Compound  Symmetry  System  Method  Remark  Result
SbNbSe4  P2/m  sheet, 2 layers  PBE  -  work function 5.27 eV
Cu$_3$InO$_2$  R-3m  (0001) face, 13.1 Å thick  MACE-MPA-0 (machine-learned potential)  -  surface energy 0.06 J/m²
sulvanite Cu3NbS4  P-43m  neutral Cu vacancy, 32-atom cell, from the pure elements  PBE  doubtful: it includes the strain energy of another functional's geometry  formation energy 1.09 eV
MnBe$_3$  Pm-3m  (111) face, 5.6 Å thick  PBEsol  -  work function 5.16 eV
Nb$_2$OC  Imm2  -  PBEsol  -  volume 11.0 Å³ per atom
zirconium carbosulfide MAX phase  P6$_3$/mmc  neutral S vacancy, 32-atom supercell  r2SCAN  -  mean outward shift of the defect site's first shell of neighbours 0.006 Å; largest shift of a host atom 0.026 Å
Bi4S3Te3  -  P substituting for S (3-fold site) in a sheet, 1 in 6  LDA  doubtful: the moment doesn't fit the electron count, so bands are partly filled on this k-mesh  net spin moment of the cell 0.780 μB; largest spin moment on one atom 0.098 μB
scandium aluminate  R3m  -  PBEsol  -  formation energy -3.35 eV per atom